Computed values

r2SCAN meta-GGA predicts that monoclinic Mn4La11Ge6 (space group No. 12) has a net magnetic moment μ of 0.00 μB per atom.

HSE06 hybrid DFT predicts that trigonal Os2FeO8 (space group No. 147) has a calculated Eg of 0.00 eV.

r²SCAN+U gives tetragonal MnRb2CsO4 (space group No. 121) an E above hull of 52 meV atom⁻¹ and a crystallographic density Dx of 4.08 g/cm3.

r2SCAN meta-GGA gives monoclinic AuMg3Sr (space group No. 11) (remark: metallic, and in good metals electrons carry most of the heat) a ratio of bulk modulus to shear modulus of 3.89, a speed of sound (longitudinal) of 3.29 km/s, a S-wave velocity VS of 1.44 km/s, an average sound velocity of 1.63 km/s, a Debye temperature θD of 164 K and a minimum lattice thermal conductivity of 0.40 W m⁻¹ K⁻¹.

r2SCAN meta-GGA gives orthorhombic Nb7B6C3 (space group No. 65) a Nb 4d contribution to N(EF) in states per eV per Nb atom of 0.32, a B 2p contribution to N(EF) in states per eV per B atom of 0.040 and a C 2p contribution to N(EF) in states per eV per C atom of 0.087.

HSE06 hybrid DFT predicts that Ac2CuOsO8 (space group P-1) has a maximum absolute local magnetic moment on Cu (atomic-sphere integration) of 0.62 μB.

r2SCAN meta-GGA gives Cu9Al2Ge (space group P4/mmm) an average net Bader charge per Cu atom of -0.34 e, an average net Bader charge per Al atom of 1.61 e and an average net Bader charge per Ge atom of -0.13 e.

r2SCAN meta-GGA predicts that monoclinic Ga3Nb4Zr2C3 (space group No. 15) has a worst-axis ρ0λ of 50.9 ×10⁻¹⁶ Ω m².

r²SCAN+rVV10 gives RbGdZnS3 (space group Cmcm) a calculated minimum direct band gap of 3.11 eV.

r²SCAN+U gives orthorhombic MnLiCs2O4 (space group No. 36) an electron effective mass m* of 4.40 m_0.

r²SCAN+rVV10 shifted to the HSE06 gap predicts that triclinic C24H34O2S2 (space group No. 2) has a n∞ of 1.74, a high-frequency dielectric constant of 3.03, an optical constant n at 589 nm of 1.79, a Δn(λ → ∞) of 0.285, a 589 nm birefringence of 0.351 and a νd of 19.

HSE06 hybrid DFT gives triclinic CrMgSF5 (space group No. 2) a maximum absolute local magnetic moment on Cr (atomic-sphere integration) of 2.44 μB.